Computed values

[LC-ωPBE-D3(BJ)/SMD//B3LYP-D4] cleavage of the SiF₂-Si back bond (the Si-Si bond) by water with H₃PO₄ as helper on an edge of a ten-atom Si cluster capped with H, representing a Si(100) face, in aqueous solution, with 3 extra explicit water molecules and 1 M etchant, via an associative route other than the lowest route identified (remark: this method missed its lab check): Gibbs energy of activation at 25 °C taken as the largest increase from the reactants or any preceding minimum = 94.4 kJ/mol
[HSE] monoclinic Ga₂O₃, (Zr(Ga)–Vac(Ga)) defect complex, first Ga site 4-coordinate by O, mean 1.84 Å, second Ga site 4-coordinate by O, mean 1.84 Å, spin-only moments 2 μB (charge 0) and 1 μB (charge -1) (remark: it has rearranged away from the named sites; one charge is never the lowest (negative U); such energies were too low in their lab check): vertical PL energy, conduction band electron captured by the defect at q = 0 = 1.04 eV, vertical photoionisation energy for electron release from charge state -1 = 3.59 eV
[ωB97M-V/SMD//B3LYP-D4] HF-mediated Si–N bond scission in the SiCN model cluster Si(OH)₃-N(CH₃)SiH₃ in water, associative pathway, 3 additional explicit waters, etchant concentration 1 mol/L (remark: this method missed its lab check; the change with temperature is unreliable; ωB97M-V's Si-N barriers are far below those from measured etch rates): Gibbs energy of activation at 80 °C taken as the largest increase from the reactants or any preceding minimum = 47.1 kJ/mol, log10 k (Eyring, per bond, k in s⁻¹, 80 °C, 1 M etchant) = 5.9
[rev-vdW-DF2] Al(Me-amd)Cl adsorbed on Al-terminated NiAl(100), Me-amd: N,N'-dimethylacetamidinate: C–C bond length in the adsorbate = 1.52 Å, Al–Cl bond length in the adsorbate = 2.14 Å
[DD-PBE0] F on O's site in amorphous In-Zn oxide (In:Zn = 2:1), mean over sites (remark: a learned potential made the glass; not checked against measurements; the sites that gave a value needn't be typical; some of the neutral vacancies are shallow in r2SCAN, and may ionise in a larger cell): Fermi level, counted upwards from the conduction band minimum, at which the ion takes two electrons and parts into a neutral O vacancy and a distant ion (charge +1) = 0.59 eV
[DD-RSH-CAM] zincblende AlSb, Gd(Al) center: distance between Gd and its nearest neighbor Sb in the +2 charge state = 3.03 Å, off-center displacement of Gd (charge state +2) = 1.25 Å, distance between Gd and its nearest neighbor Sb in the 0 charge state = 2.92 Å, off-center displacement of Gd (charge state 0) = 1.79 Å
[rev-vdW-DF2] bare (0001) surface of α-Al₂O₃, band of the antisymmetric Si-C stretch of CH3 bonded to Si (mixed with the rock of CH3 bonded to Si; one mode per cell) at the reacting site after the step SiMe3Cl → SiMe3* + Cl*, 1.4 nm² surface cell (remark: such values missed their lab check in r2SCAN+rVV10; other bonds also changed, which the equation doesn't show; the product may have lower forms): ω_harm = 678 cm-1
[G0W0@ωB97X-D3(BJ)//ωB97X-D3(BJ)] gaseous Cu(acac)2, name: bis(acetylacetonato)copper (remark: not checked against measurements): ionisation energy of occupied level 13, counted from the highest, degenerate levels grouped = 11.4 eV, ionisation energy of occupied level 14, counted from the highest, degenerate levels grouped = 11.5 eV, ionisation energy of occupied level 15, counted from the highest, degenerate levels grouped = 12.0 eV, ionisation energy of occupied level 16, counted from the highest, degenerate levels grouped = 12.1 eV, ionisation energy of occupied level 17, counted from the highest, degenerate levels grouped = 12.1 eV, ionisation energy of occupied level 18, counted from the highest, degenerate levels grouped = 12.3 eV
[r²SCAN] amorphous indium gallium oxide with an atomic In:Ga ratio of 1:2, O atom (bonded to 1 In and 2 Ga; 3.89 Å from the defect) at interstitial H (charge +1; as a hydroxyl; nearest metals Ga at 2.6 Å, Ga at 2.6 Å, Ga at 2.7 Å, Ga at 3.1 Å and In at 3.3 Å) (remark: not checked against measurements; a learned potential made the glass; includes a lasting rearrangement of the glass; without the cell's charged background, about 0.2 eV higher per unit of positive charge; with the core hole its sign may differ): initial-state O 1s core-level shift (CLS) from the mean O binding energy in the defect-free film = 0.22 eV, initial-state O 1s core-level binding energy shift relative to the same atom in the defect-free structure = 0.00 eV
[GGA-PBEsol] a-InGaZnO₄ terminated by OH at an areal density of 6.9 nm⁻², band of the bend of OH bonded to two Zn (mixed with the bend of OH bonded to Ga and In; the lower in wavenumber of 2 such; one mode per cell) at the reacting site before the step O-H* + O-AlMe2* → (O)2AlMe* + CH4 (earlier: AlMe3 monomer binds at O-H and loses Me as CH4), 1.2 nm² surface cell (remark: not checked against measurements; one small patch, and a learned potential made the glass): surface-normal component of the infrared intensity per cell = 0.1 km/mol
[HSE] InAl3As4 [P-43m], Cr on Al's site, an ordered alloy (remark: less sure for a partly filled d or f shell; this method missed its lab check): (0/−1) CTL above the VBM = 0.95 eV, (0/−1) CTL below the CBM = 1.20 eV
[HSE] h-BN [P63/mmc], Al on B's site next to Al on B's site, at the measured lattice, charge +1, spin 1/2, about C2 symmetry, nucleus: B with 3 N at 1.43 to 1.45 Å, 3.7 Å from the atom with the most spin, mean of 2 alike (remark: in a test radical the isotropic part was over 25% off the all-electron value): smallest-magnitude principal value of the ¹¹B hyperfine tensor = -0.21 MHz, principal ¹¹B hyperfine coupling constant with the second-largest absolute value = 0.27 MHz, largest-magnitude principal value of the ¹¹B hyperfine tensor = 2.13 MHz, core spin-polarisation contribution to the ¹¹B Fermi contact term = -0.01 MHz
[PBEsol on r²SCAN geometries] MoN [Pnma], Na on Mo's site (remark: not checked against measurements; the perfect host can distort, which makes this less sure): heat of solution of sodium (references: bulk Na and bulk Mo) = 1.02 eV
[harmonic transition-state theory on r²SCAN+rVV10//rev-vdW-DF2] elementary step Hf(NH₃)I* → Hf(NH₃)* + I* at the Hf/N-terminated (100) surface of HfN (remark: the same calculation in rev-vdW-DF2 missed its lab check on barriers): base-10 logarithm of the forward reaction rate constant in s⁻¹ at 200 °C = 7.9, base-10 logarithm of the forward reaction rate constant in s⁻¹ at 300 °C = 8.9, base-10 logarithm of the forward reaction rate constant in s⁻¹ at 400 °C = 9.6
[PW6B95-D3(BJ)//ωB97X-D3(BJ)] gas-phase proton-transfer reaction ReCl₅ + HCOOH → Re(HCOO)Cl₄ + HCl (remark: the same calculation in ωB97M-V missed its lab check on transition metals' reaction enthalpies; strong spin-orbit coupling is left out): Δ_rH(298 K) = 4.6 kJ/mol
[PBEsol on HSE06 geometries] MgO [Fm-3m], Ti on Mg's site next to a vacancy of O, charge -1, spin 3/2, about C4v symmetry, nucleus: O with 6 Mg at 2.09 to 2.13 Å, 4.5 Å from the atom with the most spin, mean of 4 alike (remark: not a gapped ground state in this method): isotropic ¹⁷O hyperfine constant A_iso = 0.37 MHz, uniaxial hyperfine constant b of the oxygen-17 nucleus (A∥ = a + 2b) = 0.13 MHz, ¹⁷O quadrupolar coupling constant C_Q = 0.08 MHz, Voronoi atomic spin population ρ = -0.001 electrons